DFT results

Sr2AgO2I (R-3m)
functional: LDA
volume: 23.1 Å³/atom

AgSc$_2$AlO$_5$ (P3m1, trigonal)
functional: rev-vdW-DF2
volume: 12.1 Å³/atom

Al$_8$N$_4$AsP$_3$ (Cm, monoclinic), under uniaxial strain of +1.5% in the [010] direction
functional: PBEsol
volume: 14.9 Å³/atom

Al2GaInO6 (Cm)
functional: SevenNet-0 (machine-learned potential)
remark: doubtful: it relaxed to a cell whose proportions differ from the given one's by over 8%
shear modulus (Hill average): 49.49 GPa
Young's modulus (Hill average): 133.4 GPa
Poisson's ratio (Hill average): 0.348
longitudinal speed of sound in a polycrystal: 6.471 km/s
transverse speed of sound in a polycrystal: 3.126 km/s
elastic Debye temperature: 470.8 K